First-principles data

LaOs4B4 (P4_2/n, #86), relaxed using the r2SCAN functional
functional: HSE06 + Boltzmann transport with a constant mean free path
remark: not checked against measurements
orbital MR (B ⊥ I, Bλ = 100 T nm, three-axis average): 2.0 %
orbital MR (B ⊥ I, Bλ = 1000 T nm, three-axis average): 42 %
orbital LMR at B × MFP = 100 T nm (mean of three axes): 1.0 %
orbital LMR at B × MFP = 1000 T nm (mean of three axes): 19 %

CsCl-type YAl, relaxed using the r2SCAN functional
functional: LAK + Boltzmann transport with a constant mean free path
remark: not checked against measurements
orbital MR (B ⊥ I, Bλ = 100 T nm, three-axis average): 0.54 %
orbital MR (B ⊥ I, Bλ = 1000 T nm, three-axis average): 37 %
orbital LMR at B × MFP = 100 T nm (mean of three axes): 0.036 %
orbital LMR at B × MFP = 1000 T nm (mean of three axes): 0.39 %

La4Pb3 (I-43d, #220), relaxed using the r2SCAN functional
functional: LAK + Boltzmann transport with a constant mean free path
remark: not checked against measurements; its Fermi surface is small, so slight doping could change this greatly; it has a gap, or nearly one, in some functional, so may be no metal
orbital MR (B ⊥ I, Bλ = 100 T nm, three-axis average): 10 %
orbital MR (B ⊥ I, Bλ = 1000 T nm, three-axis average): 310 %
orbital LMR at B × MFP = 100 T nm (mean of three axes): 1.6 %
orbital LMR at B × MFP = 1000 T nm (mean of three axes): 11 %

YHg3 (P6_3/mmc, #194), relaxed using the r2SCAN functional
functional: r²SCAN + SOC + Boltzmann transport with a constant mean free path
remark: not checked against measurements
orbital MR (B ⊥ I, Bλ = 100 T nm, three-axis average): 2.2 %
orbital MR (B ⊥ I, Bλ = 1000 T nm, three-axis average): 60 %
orbital LMR at B × MFP = 100 T nm (mean of three axes): 0.82 %
orbital LMR at B × MFP = 1000 T nm (mean of three axes): 17 %

LiLaBi2 (P4/nmm, #129), relaxed using the r2SCAN functional
functional: r²SCAN + SOC + Boltzmann transport with a constant mean free path
remark: not checked against measurements; without dispersion, so weakly bound layers or chains may lie too far apart
orbital MR (B ⊥ I, Bλ = 100 T nm, three-axis average): 6.4 %
orbital MR (B ⊥ I, Bλ = 1000 T nm, three-axis average): 110 %
orbital LMR at B × MFP = 100 T nm (mean of three axes): 4.3 %
orbital LMR at B × MFP = 1000 T nm (mean of three axes): 47 %

CaMgPd (Pnma), r2SCAN structure, axes b < a < c
functional: r²SCAN + Boltzmann transport with a constant mean free path
remark: not checked against measurements
orbital MR (B ⊥ I, Bλ = 100 T nm, three-axis average): 3.3 %
orbital MR (B ⊥ I, Bλ = 1000 T nm, three-axis average): 60 %
orbital LMR at B × MFP = 100 T nm (mean of three axes): 1.7 %
orbital LMR at B × MFP = 1000 T nm (mean of three axes): 24 %

Ca4In2N (I4_1/amd, #141), relaxed using the r2SCAN functional
functional: LAK + Boltzmann transport with a constant mean free path
remark: not checked against measurements
orbital MR (B ⊥ I, Bλ = 100 T nm, three-axis average): 2.1 %
orbital MR (B ⊥ I, Bλ = 1000 T nm, three-axis average): 46 %
orbital LMR at B × MFP = 100 T nm (mean of three axes): 0.21 %
orbital LMR at B × MFP = 1000 T nm (mean of three axes): 1.5 %

Ta3Ga2 (P4/mbm), r2SCAN structure
functional: PBEsol + Boltzmann transport with a constant mean free path
remark: not checked against measurements
orbital MR (B ⊥ I, Bλ = 100 T nm, three-axis average): 1.3 %
orbital MR (B ⊥ I, Bλ = 1000 T nm, three-axis average): 36 %
orbital LMR at B × MFP = 100 T nm (mean of three axes): 0.31 %
orbital LMR at B × MFP = 1000 T nm (mean of three axes): 6.9 %

Hf9Ni11 (I4/m), r2SCAN structure
functional: r²SCAN + SOC + Boltzmann transport with a constant mean free path
remark: not checked against measurements
orbital MR (B ⊥ I, Bλ = 100 T nm, three-axis average): 3.7 %
orbital MR (B ⊥ I, Bλ = 1000 T nm, three-axis average): 100 %
orbital LMR at B × MFP = 100 T nm (mean of three axes): 1.6 %
orbital LMR at B × MFP = 1000 T nm (mean of three axes): 29 %

Zr9Pt11 (I4/m, #87), relaxed using the r2SCAN functional
functional: HSE06 + Boltzmann transport with a constant mean free path
remark: not checked against measurements
orbital MR (B ⊥ I, Bλ = 100 T nm, three-axis average): 4.4 %
orbital MR (B ⊥ I, Bλ = 1000 T nm, three-axis average): 110 %
orbital LMR at B × MFP = 100 T nm (mean of three axes): 2.0 %
orbital LMR at B × MFP = 1000 T nm (mean of three axes): 28 %

KAu3Sn3 (Pmmn, #59), r2SCAN-optimized geometry with lattice parameters a < b < c
functional: HSE06 + Boltzmann transport with a constant mean free path
remark: not checked against measurements
orbital MR (B ⊥ I, Bλ = 100 T nm, three-axis average): 3.0 %
orbital MR (B ⊥ I, Bλ = 1000 T nm, three-axis average): 64 %
orbital LMR at B × MFP = 100 T nm (mean of three axes): 1.6 %
orbital LMR at B × MFP = 1000 T nm (mean of three axes): 28 %

HfNi4As2 (P4_2/mnm, #136), relaxed using the r2SCAN functional
functional: r²SCAN + SOC + Boltzmann transport with a constant mean free path
remark: not checked against measurements
orbital MR (B ⊥ I, Bλ = 100 T nm, three-axis average): 2.4 %
orbital MR (B ⊥ I, Bλ = 1000 T nm, three-axis average): 58 %
orbital LMR at B × MFP = 100 T nm (mean of three axes): 0.70 %
orbital LMR at B × MFP = 1000 T nm (mean of three axes): 12 %